Simulation summary

We ran r2SCAN+SOC on AuAgTa4 (P1, triclinic) (remark: doubtful: it includes the strain energy of another functional's geometry) and found that its Ta2Au–Ta2Ag mixing energy (C2/m endmembers as reference) is -2.001 meV per atom. We ran r2SCAN+SOC on the (110) surface of CeAgCd2 (Fm-3m) (5.0 Å film) and found that its density of states within about 0.2 eV of the Fermi energy is 0.563 states/eV per atom, its highest spin magnetic moment among all atomic sites is 1.017 μ_B and its largest single-atom μ_orb (magnitude) is 0.230 μ_B.